DFT results

At the PET-OMat-S (machine-learned potential) level, ordered GaTe0.5S0.5 in R-3m, #166 shows a formation energy of -0.2 eV per atom.
According to MACE-MPA-0 (machine-learned potential), HfZr2SnO8 in Pmm2 has a formation energy of -3.1 eV per atom.
According to WC, TaV3N4 in R-3m, #166 (remark: doubtful: it includes the strain energy of another functional's geometry) has a formation energy of -1.1 eV per atom.
At the MACE-MPA-0 (machine-learned potential) level, ScNbSi4 in I4/mmm, #139 shows a formation energy of -0.2 eV per atom.